DFT results

Calculations on Zr3BN [R32] with HSE06 yield a DOS within ~0.2 eV of EF of 0.473 states/eV per atom. With HSE06, we obtain for Sn₂Si₂CGe₃ [Amm2, #38] (uniaxial strain ∥ [001]: -3%) (remark: doubtful: the k-mesh, or the interpolation on it, may be too coarse) a DOS within ~0.2 eV of EF of 0.085 states/eV per atom. Calculations on Sc₃NiCu₂ [Cmmm, #65] (under biaxial strain of +1.5% in the (001) plane) with r2SCAN yield a DOS within ~0.2 eV of EF of 0.651 states/eV per atom, a strain energy Es of 3.362 meV per atom and a mean in-plane stress (negative in compression) of 2.166 GPa. With r2SCAN, we obtain for WMo [Fd-3m, #227] (remark: doubtful) a DOS within ~0.2 eV of EF of 0.455 states/eV per atom and a mean Fermi velocity ⟨vF⟩ of 5.510 10⁵ m/s. With optB88-vdW, we obtain for Hf2ZrSeTe5 [P3m1] (at 4 GPa) a DOS within ~0.2 eV of EF of 0.249 states/eV per atom. With r2SCAN+D3(BJ), we obtain for SnSiC [Imm2] a DOS within ~0.2 eV of EF of 0.190 states/eV per atom. With PBEsol, we obtain for Ag₈CuNi [Cmmm, #65] a DOS within ~0.2 eV of EF of 0.314 states/eV per atom. Calculations on YSc₂S₃ [P-3m1, #164] with r2SCAN+SOC yield a DOS within ~0.2 eV of EF of 0.484 states/eV per atom. With r2SCAN, we obtain for GaAl3N3As [P3m1] a DOS within ~0.2 eV of EF of 0.128 states/eV per atom. With LDA, we obtain for CdCu [P-6m2] a DOS within ~0.2 eV of EF of 0.299 states/eV per atom and a mean Fermi velocity ⟨vF⟩ of 11.81 10⁵ m/s. With r2SCAN, we obtain for TaWTi [Amm2, #38] (using the TaWMo cell parameters) a DOS within ~0.2 eV of EF of 1.051 states/eV per atom, a Drude plasma energy ħω_p averaged over directions of 5.569 eV and a (ρλ)_avg over directions of 7.311 10⁻¹⁶ Ω m². With LDA, we obtain for Y₂Sc₂Si₂N [I4/mmm, #139] (using the Y₂Sc₂Ge₂N cell parameters) a DOS within ~0.2 eV of EF of 0.777 states/eV per atom. With PBEsol, we obtain for Zr₃MoW₂Si₃ [Amm2, #38] a DOS within ~0.2 eV of EF of 0.998 states/eV per atom, a polycrystalline shear modulus in the Voigt-Reuss-Hill approximation of 96.60 GPa, a modulus of elasticity (Hill average) of 249.1 GPa, a Poisson's ratio νH in the Hill approximation of 0.289, a longitudinal wave velocity of the polycrystalline aggregate of 5.946 km s⁻¹ and an aggregate shear-wave velocity VS of 3.237 km s⁻¹. Calculations on AgTaSe3 [Cmcm] (on the lattice of AgTaS3) with PBEsol yield a DOS within ~0.2 eV of EF of 0.130 states/eV per atom. Calculations on Ti₃NbGa₂N₂ [P3m1, #156] with PBEsol yield a DOS within ~0.2 eV of EF of 0.485 states/eV per atom. Calculations on TiN [P63/mmc] (started as NiAs type) with SCAN yield a DOS within ~0.2 eV of EF of 0.370 states/eV per atom, a mean Fermi velocity ⟨vF⟩ of 4.631 10⁵ m/s and an energy relative to the rock-salt phase of 229.5 meV per atom. With HSE06, we obtain for In4N2PAs [Pm] a DOS within ~0.2 eV of EF of 0.105 states/eV per atom. With rMS-RPBEl, we obtain for BaPt₂Cd [R-3m, #166] a DOS within ~0.2 eV of EF of 0.477 states/eV per atom and a mean Fermi velocity ⟨vF⟩ of 6.635 10⁵ m/s. With HISS+SOC, we obtain for Zn₂CuAs [Fm-3m, #225] a DOS within ~0.2 eV of EF of 0.213 states/eV per atom and a mean Fermi velocity ⟨vF⟩ of 8.752 10⁵ m/s. With LDA, we obtain for La₂Ni₃Ge [P-6m2, #187] (under biaxial strain of +1% in the (0001) plane, other dimensions fixed) a DOS within ~0.2 eV of EF of 0.657 states/eV per atom, a strain energy Es of 3.065 meV per atom and a mean in-plane stress (negative in compression) of 2.595 GPa. With BEEF-vdW, we obtain for La₂Ag₃AuSi₄ [C222, #21] (at 1.5 gigapascals) a DOS within ~0.2 eV of EF of 0.264 states/eV per atom. Calculations on MgSc₂Au [Fm-3m, #225] with r2SCAN+SOC yield a DOS within ~0.2 eV of EF of 0.642 states/eV per atom and a mean Fermi velocity ⟨vF⟩ of 3.808 10⁵ m/s. Calculations on PtV₂Si₂ [P4/mbm, #127] (using the PtNi₂Si₂ cell parameters) with WC yield a DOS within ~0.2 eV of EF of 0.778 states/eV per atom. With PBEsol+SOC, we obtain for ZrV₄W [F-43m, #216] a DOS within ~0.2 eV of EF of 1.446 states/eV per atom.